Computed values

- Rh (rhodium metal) [Fm-3m], Sn solute substituting for Rh at the 60° dislocation with Burgers vector 1/2⟨110⟩, slip vector 1/2⟨110⟩ on (111), line sense along ⟨110⟩, one defect per 8.0 Å of dislocation length: PBEsol Sn nearest-neighbour distance in bulk 2.7 Å, Lowdin charge of Sn, bulk -0.21 e
- added Sn atom in a-AlN, charge 0 e, most stable site in each amorphous cell, cell-averaged: r2SCAN (remark: this method missed its lab check; a learned potential made the glass) nearest-neighbor distance of Sn 2.18 Å
- Si [Fd-3m], Sn on Si's site at the perfect 60° dislocation, Burgers vector 1/2⟨110⟩, line along ⟨110⟩, glide plane (111), core structure: glide set, with a 5/7 ring and its core atoms paired along the line, one defect per 15.4 Å of line: r2SCAN shortest interatomic distance to Sn at the core in charge state 0 2.57 Å, q_Löwdin(Sn) at the dislocation core, defect charge q = 0 0.16 e, separation between the most favourable binding site and the centre of the dislocation core in charge state 0 3.7 Å, excess Voronoi volume, in the undecorated dislocation core, of the lowest-energy site for defect charge 0 13.2 %
- added Sn atom in a-Si3N4, charge +4 e, most stable site in each amorphous cell, cell-averaged: r2SCAN (remark: this method missed its lab check; a learned potential made the glass; charge or spin leaves the guest in some cells; an electronic state is unsure; the guest binds to a flaw of the glass in some cells) nearest-neighbor distance of Sn 2.07 Å